First-principles data

With r²SCAN+rVV10 shifted to the HSE06 gap, we obtain for C13H16O3Si (space group Cc) a refractive index at long wavelengths of 1.73, an electronic permittivity of 3.00, a refractive index at 589 nm of 1.79, a birefringence at long wavelengths of 0.231, a birefringence at 589 nm of 0.288 and a Abbe number of 16.
Calculations on RbLiTeO3·2H2O (space group P1) with r²SCAN shifted to the HSE06 gap yield a refractive index at long wavelengths of 1.63, an electronic permittivity of 2.65, a refractive index at 589 nm of 1.65, a birefringence at long wavelengths of 0.073, a birefringence at 589 nm of 0.081 and a Abbe number of 37.
With r²SCAN shifted to the HSE06 gap, we obtain for CaY2HfO6 (space group R3) a refractive index at long wavelengths of 1.91, an electronic permittivity of 3.64, a refractive index at 589 nm of 1.94, a birefringence at long wavelengths of 0.042, a birefringence at 589 nm of 0.045 and a Abbe number of 46.
Calculations on Ba2BiCl (space group R-3m) with r²SCAN+rVV10 shifted to the HSE06 gap yield a refractive index at long wavelengths of 2.66, an electronic permittivity of 7.10, a refractive index at 589 nm of 3.08, a birefringence at long wavelengths of 0.034, a birefringence at 589 nm of 0.306 and an onset of direct absorption at 1 per μm of 1.43 eV.
Calculations on SrAg3F6 (space group Cmmm) with r²SCAN shifted to the HSE06 gap yield a refractive index at long wavelengths of 2.00, an electronic permittivity of 4.00, a refractive index at 589 nm of 1.42, a birefringence at long wavelengths of 0.280, a birefringence at 589 nm of 0.761 and an onset of direct absorption at 1 per μm of 1.43 eV.
Calculations on CuGe12Si16P3 (space group P1) with r²SCAN shifted to the HSE06 gap yield a refractive index at long wavelengths of 3.69, an electronic permittivity of 13.6, a refractive index at 589 nm of 4.42, a birefringence at long wavelengths of 0.073, a birefringence at 589 nm of 0.164 and an onset of direct absorption at 1 per μm of 1.08 eV.
Calculations on CsCdP3O9 (space group Pnma) with r²SCAN shifted to the HSE06 gap yield a refractive index at long wavelengths of 1.55, an electronic permittivity of 2.41, a refractive index at 589 nm of 1.56, a birefringence at long wavelengths of 0.016, a birefringence at 589 nm of 0.016 and a Abbe number of 76.
With r²SCAN+rVV10 shifted to the HSE06 gap, we obtain for Na4Ac3PuS8 (space group R-3m) a refractive index at long wavelengths of 2.08, an electronic permittivity of 4.35, a refractive index at 589 nm of 2.15, a birefringence at long wavelengths of 0.112, a birefringence at 589 nm of 0.131 and an onset of direct absorption at 1 per μm of 3.05 eV.
Calculations on CoGaTeO6 (space group P4_2nm) with r²SCAN+U shifted to the HSE06 gap yield a refractive index at long wavelengths of 2.13, an electronic permittivity of 4.56, a refractive index at 589 nm of 2.20, a birefringence at long wavelengths of 0.149, a birefringence at 589 nm of 0.159 and a Abbe number of 23.
With r²SCAN shifted to the HSE06 gap, we obtain for LiAcOsH6 (space group P-6m2) a refractive index at long wavelengths of 2.49, an electronic permittivity of 6.21, a refractive index at 589 nm of 2.65, a birefringence at long wavelengths of 0.158, a birefringence at 589 nm of 0.099 and an onset of direct absorption at 1 per μm of 1.51 eV.
Calculations on ZnCr2(SeO3)4 (space group Pc) with r²SCAN+U shifted to the HSE06 gap yield a refractive index at long wavelengths of 1.93, an electronic permittivity of 3.73, a refractive index at 589 nm of 1.97, a birefringence at long wavelengths of 0.033, a birefringence at 589 nm of 0.035 and a Abbe number of 31.
With r²SCAN+rVV10 shifted to the HSE06 gap, we obtain for CdSn2O2Br2 (space group C2/m) a refractive index at long wavelengths of 2.25, an electronic permittivity of 5.04, a refractive index at 589 nm of 2.37, a birefringence at long wavelengths of 0.152, a birefringence at 589 nm of 0.215 and a Abbe number of 12.
With r²SCAN shifted to the HSE06 gap, we obtain for Rb2AcPuO6 (space group Fm-3m) a refractive index at long wavelengths of 2.08, an electronic permittivity of 4.32, a refractive index at 589 nm of 2.18, a Abbe number of 13, an onset of direct absorption at 1 per μm of 3.42 eV and a calculated onset above band gap of 0.24 eV.
With r²SCAN shifted to the HSE06 gap, we obtain for SrReF6 (space group R-3) a refractive index at long wavelengths of 1.47, an electronic permittivity of 2.17, a refractive index at 589 nm of 1.48, a birefringence at long wavelengths of 0.012, a birefringence at 589 nm of 0.013 and a Abbe number of 70.
With r²SCAN+rVV10 shifted to the HSE06 gap, we obtain for AuInCl4 (space group I-4) a refractive index at long wavelengths of 1.89, an electronic permittivity of 3.58, a refractive index at 589 nm of 1.95, a birefringence at long wavelengths of 0.012, a birefringence at 589 nm of 0.013 and a Abbe number of 19.
With r²SCAN+rVV10 shifted to the HSE06 gap, we obtain for C4H12Cl2FeO4 (space group P2_1/c) a refractive index at long wavelengths of 1.57, an electronic permittivity of 2.45, a refractive index at 589 nm of 1.58, a birefringence at long wavelengths of 0.069, a birefringence at 589 nm of 0.072 and a Abbe number of 75.
With r²SCAN shifted to the HSE06 gap, we obtain for Pb2Zn3(PO4)2(TeO3)2 (space group P2_1/c) a refractive index at long wavelengths of 1.95, an electronic permittivity of 3.79, a refractive index at 589 nm of 1.99, a birefringence at long wavelengths of 0.079, a birefringence at 589 nm of 0.088 and a Abbe number of 32.
Calculations on KNaFeSi4O10 (space group P-1) with r²SCAN+U shifted to the HSE06 gap yield a refractive index at long wavelengths of 1.57, an electronic permittivity of 2.46, a refractive index at 589 nm of 1.58, a birefringence at long wavelengths of 0.013, a birefringence at 589 nm of 0.014 and a Abbe number of 57. Experiment gives it a refractive index of 1.567 (fenaksite, at 589 nm, greatest principal value, natural sample).
Calculations on KBCF6 (space group P2_1/c) with r²SCAN shifted to the HSE06 gap yield a refractive index at long wavelengths of 1.37, an electronic permittivity of 1.89, a refractive index at 589 nm of 1.38, a birefringence at long wavelengths of 0.023, a birefringence at 589 nm of 0.023 and a Abbe number of 120.
Calculations on Ca2TiO(PO4)2 (space group Cc) with r²SCAN shifted to the HSE06 gap yield a refractive index at long wavelengths of 1.83, an electronic permittivity of 3.34, a refractive index at 589 nm of 1.86, a birefringence at long wavelengths of 0.083, a birefringence at 589 nm of 0.094 and a Abbe number of 35.
Calculations on Ag2ZrF6 (space group P4_2/mnm) with r²SCAN shifted to the HSE06 gap yield a refractive index at long wavelengths of 1.55, an electronic permittivity of 2.40, a refractive index at 589 nm of 1.56, a birefringence at long wavelengths of 0.015, a birefringence at 589 nm of 0.016 and a Abbe number of 55.
With r²SCAN shifted to the HSE06 gap, we obtain for Rb3K2NpO6 (space group C2/m) a refractive index at long wavelengths of 1.80, an electronic permittivity of 3.24, a refractive index at 589 nm of 1.85, a birefringence at long wavelengths of 0.017, a birefringence at 589 nm of 0.019 and a Abbe number of 24.
Calculations on NaAgAs2O6 (space group C2/c) with r²SCAN shifted to the HSE06 gap yield a refractive index at long wavelengths of 1.78, an electronic permittivity of 3.17, a refractive index at 589 nm of 1.81, a birefringence at long wavelengths of 0.055, a birefringence at 589 nm of 0.054 and a Abbe number of 32.
With r²SCAN+rVV10 shifted to the HSE06 gap, we obtain for CaTb2Te4 (space group P2/m) a refractive index at long wavelengths of 2.76, an electronic permittivity of 7.61, a refractive index at 589 nm of 3.28, a birefringence at long wavelengths of 0.171, a birefringence at 589 nm of 0.425 and an onset of direct absorption at 1 per μm of 2.35 eV.
With r²SCAN shifted to the HSE06 gap, we obtain for orthorhombic Y2TiO5 (space group Pnma) a refractive index at long wavelengths of 1.97, an electronic permittivity of 3.86, a refractive index at 589 nm of 2.00, a birefringence at long wavelengths of 0.015, a birefringence at 589 nm of 0.016 and a Abbe number of 38.
With r²SCAN+rVV10 shifted to the HSE06 gap, we obtain for Tl2SrBr4 (space group C2/m) a refractive index at long wavelengths of 2.04, an electronic permittivity of 4.18, a refractive index at 589 nm of 2.12, a birefringence at long wavelengths of 0.063, a birefringence at 589 nm of 0.070 and a Abbe number of 19.
Calculations on ScH2Br (space group R-3m) with r²SCAN+rVV10 shifted to the HSE06 gap yield a refractive index at long wavelengths of 2.78, an electronic permittivity of 7.71, a refractive index at 589 nm of 2.41, a birefringence at long wavelengths of 0.590, a birefringence at 589 nm of 0.118 and an onset of direct absorption at 1 per μm of 1.10 eV.
Calculations on Ba6Bi3As (space group P2_1/c) with r²SCAN shifted to the HSE06 gap+SOC yield a refractive index at long wavelengths of 3.07, an electronic permittivity of 9.44, a refractive index at 589 nm of 3.27, a birefringence at long wavelengths of 0.104, a birefringence at 589 nm of 0.197 and an onset of direct absorption at 1 per μm of 0.95 eV.
Calculations on Ba2GdBiO6 (space group C2/m) with r²SCAN shifted to the HSE06 gap yield a refractive index at long wavelengths of 2.05, an electronic permittivity of 4.21, a refractive index at 589 nm of 2.11, a birefringence at long wavelengths of 0.018, a birefringence at 589 nm of 0.020 and a Abbe number of 23.
Calculations on IO2F (space group P2_12_12_1) with r²SCAN+rVV10 shifted to the HSE06 gap yield a refractive index at long wavelengths of 2.07, an electronic permittivity of 4.28, a refractive index at 589 nm of 2.14, a birefringence at long wavelengths of 0.129, a birefringence at 589 nm of 0.144 and a Abbe number of 21.
With r²SCAN shifted to the HSE06 gap, we obtain for CsNaCd3O4 (space group Cm) a refractive index at long wavelengths of 2.02, an electronic permittivity of 4.08, a refractive index at 589 nm of 2.32, a birefringence at long wavelengths of 0.073, a birefringence at 589 nm of 0.254 and an onset of direct absorption at 1 per μm of 2.02 eV.
With r²SCAN shifted to the HSE06 gap, we obtain for KRaBiO4 (space group I4mm) a refractive index at long wavelengths of 2.05, an electronic permittivity of 4.18, a refractive index at 589 nm of 2.16, a birefringence at long wavelengths of 0.102, a birefringence at 589 nm of 0.120 and an onset of direct absorption at 1 per μm of 2.74 eV.